OCCH2CC(O)O adsorbed on Ir(100)
functional: optB88-vdW//rev-vdW-DF2
remark: the same calculation in rev-vdW-DF2 missed its lab check
formation energy (against H2O(g), CH4(g) and H2(g)): 4.31 eV

adsorbed CH2 on Me-amd-precovered (2.5 nm⁻²) Rh(111), 1.57 nm² cell, Me-amd: N,N'-dimethylacetamidinate
functional: rev-vdW-DF2
remark: this method missed its lab check on clean surfaces
formation energy (against CH4(g) and H2(g)): 0.75 eV